Computed values

According to r2SCAN, Cr<sub>2</sub>RhB<sub>2</sub> [#71] has a volume of 10.4 Å³/atom.